With r²SCAN+rVV10, we obtain for PbZnSSe (space group P6<sub>3</sub>mc) a wavenumber of the lowest-lying optical phonon at the Brillouin zone centre (negative if imaginary) of 19.63 cm-1.
Calculations on BeCu2SiSe4 (space group I-42m) with PBEsol yield a wavenumber of the lowest-lying optical phonon at the Brillouin zone centre (negative if imaginary) of 80.24 cm-1, a lattice thermal conductivity (κ<sub>xx</sub> + κ<sub>yy</sub> + κ<sub>zz</sub>)/3 at 300 K of 9.355 W/(m·K), a lattice thermal conductivity κ<sub>⊥</sub> (normal to c) at 300 K of 10.06 W/(m·K), a c-axis component of the lattice thermal conductivity tensor at 300 K of 7.942 W/(m·K) and a mean phonon thermal conductivity κ<sub>ph</sub> at 300 K, excluding phonon-isotope scattering of 9.599 W/(m·K).
Calculations on CsK<sub>4</sub>CuO<sub>2</sub>S (space group P4/mmm) with MACE-MPA-0 (machine-learned potential) yield a wavenumber of the lowest-lying optical phonon at the Brillouin zone centre (negative if imaginary) of 26.36 cm-1.
With HSE06, we obtain for Ag<sub>2</sub>CuAsS<sub>4</sub> (space group I-42m) a wavenumber of the lowest-lying optical phonon at the Brillouin zone centre (negative if imaginary) of 42.31 cm-1.